PBEsol gives BiF4Fr2H2Rb [I4/mmm] (remark: doubtful: the cell and its end members may not have kept one structure) an energy of mixing from Fr2RbBiF6 and Fr2RbBiH6 in the Fm-3m structure of 31.45 meV/atom.